Simulation summary

## monoclinic Hf4Cd3Mg5O16 (space group Pm)
r2SCAN+rVV10 results
net magnetization: 0.00 μB per atom

## triclinic AlRuSi2P5 (space group P1)
r2SCAN meta-GGA results
net magnetization: 0.00 μB per atom

## trigonal Zr3InS6 (space group P-31m)
r2SCAN meta-GGA results
net magnetization: 0.00 μB per atom

## orthorhombic Al2TaTi (space group Pmmn)
r2SCAN meta-GGA results
net magnetization: 0.00 μB per atom

## In2Se (space group P-3m1)
r2SCAN+D4 results
net magnetization: 0.00 μB per atom

## rhombohedral aluminium carbide
r2SCAN meta-GGA results
net magnetization: 0.00 μB per atom

## triclinic OsSi2P4 (space group P1)
r2SCAN meta-GGA results
net magnetization: 0.00 μB per atom

## triclinic V16Zn6GdNaO48 (space group P1)
r2SCANh results
remark: the magnetic order is undecided
net magnetization: 0.10 μB per atom

## In3BO3 (space group P63/m)
r2SCAN meta-GGA results
net magnetization: 0.00 μB per atom

## monoclinic W2HgSe2S2 (space group Pm)
r2SCAN meta-GGA results
net magnetization: 0.00 μB per atom

## rhombohedral LuCsO2 (space group R-3m)
r2SCAN+rVV10 results
net magnetization: 0.00 μB per atom

## TlNdSe2 (space group R-3m)
r2SCAN meta-GGA results
remark: 4f moments left out
net magnetization: 0.00 μB per atom

## Tl2Sc6Sb3Te6 (space group R-3)
r2SCAN meta-GGA results
net magnetization: 0.00 μB per atom

## hexagonal ordered WSe0.5S1.5 (space group P63/mmc)
r2SCAN+rVV10 results
net magnetization: 0.00 μB per atom

## cubic YLiGe (space group F-43m)
r2SCAN meta-GGA results
net magnetization: 0.00 μB per atom

## tetragonal Nb35Ca5C39 (space group P4/m)
DFT-LDA results
net magnetization: 0.00 μB per atom

## 211 MAX phase chromium aluminum carbide
r2SCAN meta-GGA results
net magnetization: 0.00 μB per atom

## orthorhombic Y4CsGe5 (space group Cmcm)
DFT (PBEsol) results
net magnetization: 0.00 μB per atom

## monoclinic NiSr4Ba (space group C2/c)
r2SCAN meta-GGA results
net magnetization: 0.03 μB per atom

## hexagonal In5Pd3RbCs2 (space group P-6m2)
r2SCAN+rVV10 results
net magnetization: 0.00 μB per atom

## Al5As3SeS2 (space group Pmc21)
r2SCAN+rVV10 results
net magnetization: 0.00 μB per atom

## 2H-MoTe2 (space group P63/mmc)
vdW-DF-cx results
net magnetization: 0.00 μB per atom

## orthorhombic Ta2GeB3 (space group Cmcm)
r2SCAN meta-GGA results
net magnetization: 0.00 μB per atom

## monoclinic Bi3Ti3Cs (space group C2/m)
r2SCAN+rVV10 results
remark: the magnetic order is undecided
net magnetization: 0.00 μB per atom